{"formula": "amorphous HfO2 with 6.7 OH per nm²", "case": "reaction [C3H3N2]H* + Hf(NMe2)4 → [C3H3N2]Hf(NMe2)3* + HNMe2 (Hf(NMe2)4 = tetrakis(dimethylamido)hafnium) at a full inhibitor layer of imidazole (bound by imidazole + OH* → C3H3N2* + H2O; 3.3 per nm²), less one molecule per cell,, 1.19 nm² cell", "xc": "r²SCAN+rVV10", "remark": "not checked against measurements; an unconfirmed saddle; one patch of a glass that a learned potential made; other bonds change too", "apparent activation energy relative to the separated reactants [eV]": -1.20, "barrier height measured from the adsorbed state [eV]": 0.07}